Calculated properties

When a C atom (in C2HF3O2; bonded to 3 F and C) of reacted CF3COOH (turned into C3H4F3O2 (with CH3 from the slab, on Si)) on a-SiO2 with 2.1 OSiMe3/nm² and 2.1 OH/nm² (coverage 0.69 per nm²) is calculated with r2SCAN ΔSCF on r2SCAN+rVV10 geometries (remark: not checked against measurements; one small patch, and a learned potential made the glass; the surface is metastable, as it has a lower form; other products may be lower), the C 1s core-level shift (CLS) from the line of C with bonds to 3 F and to C in gas-phase CF3COOH is -2.11 eV, the C 1s BE shift due to initial-state effects (ref. C bound to 3 F and C in CF3COOH vapour) is -1.21 eV and the C 1s final-state shift vs. C with 3 F and one C as nearest neighbors in CF3COOH vapor is -0.90 eV.